When LiMgH2 (P4/mmm) (constrained to the LiZnH2 lattice) is calculated with r2SCAN meta-GGA, the average distance from each atom to its closest neighbor is 1.907 Å and the Mg-site bond length averaged over the 4 nearest neighbours is 1.781 Å.

We ran DFT (PBE) on Ca2RuSnO6 (P4/mmm) (on the lattice of Pb2RuSnO6) and found that its average distance from each atom to its closest neighbor is 2.172 Å and its Ca-site bond length averaged over the 12 nearest neighbours is 2.871 Å.

We ran DFT (PBE) on GaAlNAs (P-6m2) (on the lattice of GaAlNP) and found that its average distance from each atom to its closest neighbor is 2.152 Å and its As-site bond length averaged over the 3 nearest neighbours is 2.152 Å.

We ran DFT (PBE) on ordered Rb0.5K0.5Au3S2 (Cm) (under uniaxial strain of -2.25% in the [001] direction, other dimensions fixed) and found that its average distance from each atom to its closest neighbor is 2.488 Å, its smallest first-neighbour distance of potassium is 3.232 Å and its longest center-to-vertex distance in the K coordination polyhedron is 3.988 Å.

When SnPb2S3 (Immm) (+4.5% (001) biaxial strain, out-of-plane dimension fixed) is calculated with DFT (PBEsol), the average distance from each atom to its closest neighbor is 2.972 Å, the smallest first-neighbour distance of lead is 2.993 Å and the longest center-to-vertex distance in the Pb coordination polyhedron is 3.057 Å.

We ran rVV10 on PbCdPF (P4/nmm) (constrained to the CaCdPF lattice) and found that its average distance from each atom to its closest neighbor is 2.603 Å and its Pb-site bond length averaged over the 4 nearest neighbours is 2.513 Å.

When PbSrHf2O6 (Pmm2) (constrained to the BaSrHf2O6 lattice) is calculated with DFT (PBE), the average distance from each atom to its closest neighbor is 2.173 Å and the Pb-site bond length averaged over the 12 nearest neighbours is 3.020 Å.

When a sheet of InGa5Te6 (both in-plane lattice constants changed by -2.4%) is calculated with r2SCAN meta-GGA, the average distance from each atom to its closest neighbor is 2.569 Å, the distance between the outermost atomic planes is 5.684 Å, the smallest first-neighbour distance of indium is 2.595 Å and the longest center-to-vertex distance in the In coordination polyhedron is 2.814 Å.